First-principles data

According to r2SCAN meta-GGA, substitutional Mn on the Si site at the Si-terminated CoSi<sub>2</sub>(111)/Ta-terminated WC-type TaN(0001) coincidence interface (one solute atom per 0.86 nm², with TaN strained -2.2% and -2.2% to fit a 7:12 surface-cell match at 10.9° rotation) (remark: this method missed its lab check; an idealized interface, with no sites tried inside the TaN; the conductor would break within itself first) has a Rice-Wang change in work of separation per solute atom, solute on the CoSi<sub>2</sub> fracture surface (negative if embrittling) of -0.36 eV and a change in Griffith work of interfacial separation due to the solute, per unit area, solute on the CoSi<sub>2</sub> free surface after cleavage of -0.07 J m⁻². According to harmonic transition-state theory on rev-vdW-DF2, the reaction IrCl(CO)3* → Ir(CO)3* + Cl* on Si-terminated IrSi(011) (axes b < a < c) precovered with 7.6 Cl per nm² (1.57 nm² cell) (remark: this method missed its lab check on clean surfaces' barriers; the barrier may be far too high, as the path may not begin at the reactant's lowest pose; the layer rearranges into a higher form than its reference, and a lower one may exist; may be too fast, as any rise to the separated fragments isn't counted) has a log10 of the reactive uptake coefficient at 300 °C, excluding site blocking by the layer of -7.7. According to r2SCAN meta-GGA, Te_P substitutional defect at a 30° Shockley partial with P core in indium phosphide in F-43m, cubic (Burgers vector 1/6⟨112⟩, line along ⟨110⟩, glide plane (111), core structure: glide set, with its core atoms paired along the line, one defect per 16.7 Å of line) (remark: not checked against measurements; includes the potential of a charged line, which depends on the cell) has a core-site defect level (+1/-1) above bulk E<sub>v</sub> of 0.58 eV. According to r2SCAN meta-GGA, an O atom (bonded to 2 Ga and 1 Zn; 3.16 Å from the defect) at an O vacancy (charge +2; the missing O was bonded to 2 Ga and 1 Zn; nearest metals Ga at 2.0 Å, Ga at 2.1 Å, Zn at 2.1 Å, Ga at 2.2 Å and Ga at 3.2 Å) in amorphous Ga-Zn mixed oxide with a molar Ga-to-Zn ratio of 1:1 (remark: not checked against measurements; a learned potential made the glass; includes a lasting rearrangement of the glass; without the cell's charged background, about 0.2 eV higher per unit of positive charge; with the core hole its sign may differ) has an initial-state O 1s binding energy relative to the average for oxygen in the defect-free film of 0.09 eV and an O 1s binding energy shift in the initial-state approximation, relative to the same atom without the defect of 0.32 eV. At the r2SCAN on r2SCAN+rVV10 geometries level, a vacuum-separated ZrO<sub>2</sub> (-111) slab containing 6 cation layers and constructed from the monoclinic structure (space group P21/c) (with 2 H2O taken up on each face, doped with 1 Si for Zr per 44 Å² cell, dopants in the outermost cation layer) (remark: not checked against measurements; includes a lasting rearrangement of the host) shows a dissolution energy of SiO2 (α-cristobalite) with formation of monoclinic ZrO<sub>2</sub> of 0.837 eV per Si. According to rev-vdW-DF2, adsorbed CH<sub>3</sub> on Ir(111) with preadsorbed O at 9.7 atoms/nm² (A = 1.03 nm²) (remark: the layer rearranges into a higher form than its reference, and a lower one may exist; the search may have missed a lower arrangement of the layer) has a smallest bond length between C of the adsorbate and Ir of the surface of 2.12 Å and an internal C-H bond length of the adsorbate of 1.10 Å. At the ωB97M-V/SMD//B3LYP-D4 level, the first intermediate in the aqueous cleavage of the Ge-Ge bond of Ge(GeH3)(OH)2-GeH3 (a cluster model of germanium) by water (4 further explicit waters, in pure water, associative path; at this point: adduct) shows a bond order (Wiberg) of the Ge–Ge linkage to the departing fragment of 0.92, an IAO atomic charge at the Ge centre of 0.93 e and an IAO atomic charge on the departing Ge atom of 0.23 e. At the HSE06 hybrid DFT level, a vacancy of Te in zinc-blende CdTe in F-43m (net spin 1 μB at charge +1 and 0 μB at charge 0) (remark: one charge is never the lowest (negative U); one vibration describes it poorly; such barriers missed their lab check, and real ones can be far lower) shows a classical electron capture barrier at charge +1 from the configuration coordinate diagram of 0.05 eV, an E<sub>b</sub> (Marcus), electron capture, q = +1 of 0.00 eV, a ΔE<sub>b</sub> for hole capture, q = 0 (classical, from potential energy curves along the configuration coordinate) of 0.00 eV and a Marcus hole-capture barrier, q = 0 of 0.02 eV. At the PBEsol ΔSCF on HSE06 geometries level, an O atom (bonded to 3 Al at 1.76 to 2.09 Å; 2.2 Å from the defect's centre; 3.4 Å into the amorphous Al2O3 from the interface) at an O vacancy (charge 0; 1.2 Å into the amorphous Al2O3 from the interface) in a stack of amorphous Al<sub>2</sub>O<sub>3</sub> on an amorphous InGa<sub>3</sub>Zn<sub>2</sub>O<sub>8</sub> substrate (remark: atoms' shifts narrowly missed their lab check; one small model of the interface; includes a wider rearrangement of the stack; atoms move off their sites) shows an O 1s binding energy shift with respect to the same atom without the defect of 0.53 eV, an O 1s binding-energy shift excluding final-state screening, vs. the same atom with no defect of 0.94 eV and a contribution of final-state screening to the oxygen 1s XPS shift compared with the same atom without the defect of -0.41 eV. According to RPBE//r2SCAN+rVV10, the reaction Ba(CO)2* + 2 F* → Ba vacancy + BaF2(CO)2(g) at a top Ba atom (originally bonded to 7 F) on BaF2(111) (1.48 nm² cell) (remark: not checked against measurements; a state may be metastable) has an E<sub>des</sub>(etch product) of 3.81 eV. At the r2SCAN meta-GGA level, the polar Pca2₁ phase of ZrO<sub>2</sub> with 3.12 cat.% Y and Cl on 1.56% of anion sites (σ = 0, single SQS configuration, Zr<sub>31</sub>YO<sub>63</sub>Cl) shows a mean static k value at fixed strain of 26.0, a static relative permittivity ε<sub>r</sub> along the long axis a at constant strain of 22.1, a static dielectric constant along b at fixed strain of 28.1 and an ε<sub>c</sub> at fixed strain (static, polar axis) of 27.9. At the HSE06//r2SCAN+rVV10 level, GaN(0001) at θ(F) = 0.75 ML with respect to top-layer Ga, with 5.7 × 10¹⁴ HF cm⁻² adsorbed (cell area 1.05 nm²) (remark: a rebuilt layer, which a real surface needn't reach; the polar slab has an unscreened field) shows a VBM of the upper half of the slab vs. vacuum of -8.51 eV and a lowest unoccupied eigenvalue of the upper half of the slab, aligned to the vacuum level of -4.28 eV.